HSE06+BSE predicts that ZnCN$_{2}$ (zinc cyanamide) (space group #122) has a ground-state direct-exciton binding energy of 0.792 eV, a photon energy of the first optically allowed exciton resonance of 4.478 eV and a refractive index n at 589 nm with electron-hole interaction of 1.979. HSE06+BSE predicts that Cd$_{2}$Ta$_{2}$O$_{7}$ (cadmium pyrotantalate) (space group #12) has a ground-state direct-exciton binding energy of 0.650 eV, a photon energy of the first optically allowed exciton resonance of 4.208 eV, a reflectance (589 nm) of 12.53 % and a refractive index at a wavelength of 589 nm of 2.096. HSE06+BSE gives the (100) surface of PbO$_{2}$ (lead dioxide) (space group #12) (7.8-Å-thick slab) a ground-state direct-exciton binding energy of 0.877 eV and a photon energy of the first optically allowed exciton resonance of 0.882 eV. HSE06+BSE gives InSO3H (space group P-1, no. 2) a ground-state direct-exciton binding energy of 0.621 eV and a refractive index n at 589 nm with electron-hole interaction of 2.080. G0W0+BSE gives a 2D slab of SbSeCl (space group #186) (N = 2 layers) a ground-state direct-exciton binding energy of 0.335 eV and a photon energy of the first optically allowed exciton resonance of 1.769 eV. HSE06+BSE predicts that ScAgSe$_{2}$(001) surface (space group #19) (6.5-Å-thick slab) has a ground-state direct-exciton binding energy of 0.901 eV and a photon energy of the first optically allowed exciton resonance of 2.016 eV. HSE06+BSE gives Lu$_{2}$NbVO$_{8}$ (space group #119) (remark: doubtful) a ground-state direct-exciton binding energy of 1.585 eV and a photon energy of the first optically allowed exciton resonance of 4.038 eV. HSE06+BSE gives a 2D slab of PtTe$_{2}$ (platinum ditelluride) (space group #12) (1 ML) a ground-state direct-exciton binding energy of 0.338 eV and a photon energy of the first optically allowed exciton resonance of 1.127 eV. HSE06+BSE gives MgSe$_{2}$(001) surface (space group #12) (9.7-Å-thick slab) a ground-state direct-exciton binding energy of 1.271 eV and a photon energy of the first optically allowed exciton resonance of 1.517 eV. HSE06+BSE predicts that a 2D slab of Te$_{2}$Se (space group #186) (1 ML) has a ground-state direct-exciton binding energy of 0.251 eV and a photon energy of the first optically allowed exciton resonance of 1.309 eV. HSE06+BSE predicts that ZrTiGe2O8 (space group I-4) has a ground-state direct-exciton binding energy of 0.649 eV, a photon energy of the first optically allowed exciton resonance of 3.780 eV and a refractive index n at 589 nm with electron-hole interaction of 2.372. HSE06+BSE gives a 2D slab of Cu$_{2}$SnCl$_{6}$ (space group #146) (1 ML) a ground-state direct-exciton binding energy of 1.226 eV and a photon energy of the first optically allowed exciton resonance of 1.411 eV.